DFT results

PBE+U run on Cs2Cr2Al2O7 [Imm2] finished: volume = 19.4 Å³/atom
r²SCAN run on HfO6Pb2Ti [P4mm] finished: volume = 13.5 Å³/atom
PET-OMat-S (machine-learned potential) run on Pd5CoSn2 [Pmm2], at 2.5 GPa finished: volume = 15.7 Å³/atom
r²SCAN run on Ge4PdRu3 [Pm] finished: volume = 15.0 Å³/atom